First-principles data

Task: estimate the r2SCAN on HSE06 geometries result for the platinum–lithium complex (Pt_{Si}–Liᵢ) in diamond cubic Si (charge -1, spin 1, about Cs symmetry, nucleus: Si with 1 Pt at 2.35 Å, 3 Si at 2.35 to 2.40 Å and 1 Li at 2.69 Å, 2.35 Å from the atom with the most spin, mean of 2 alike) (remark: the ground state is unsure; sensitive to the k-mesh; rough, as it's sensitive to the k-mesh; the isotropic part lacks core polarization).
Answer: isotropic HFCC of ²⁹Si -72.0 MHz and silicon-29 dipolar hyperfine coupling constant (A∥ − A_iso)/2 -9.60 MHz

Task: estimate the r2SCAN on HSE06 geometries result for Mn on Si's site in 3C-SiC (F-43m) (3C polytype, charge +1, spin 1, about Td symmetry, nucleus: Si with 4 C at 1.88 to 1.89 Å, 5.35 Å from the atom with the most spin, mean of 12 alike) (remark: may be spin-contaminated; the isotropic part lacks core polarization).
Answer: isotropic HFCC of ²⁹Si -0.37 MHz and silicon-29 dipolar hyperfine coupling constant (A∥ − A_iso)/2 -0.12 MHz